Computed values

[r²SCAN shifted to the HSE06 gap] IrPtNaO4 in Imma, orthorhombic: refractive index extrapolated to infinite wavelength = 2.47, clamped-ion dielectric permittivity ε(∞) = 6.09, 589 nm refractive index = 2.84, zero-frequency electronic birefringence Δn(0) = 0.106, birefringence at 589 nm = 0.216, photon energy at which the direct absorption coefficient reaches 1 μm⁻¹ = 2.05 eV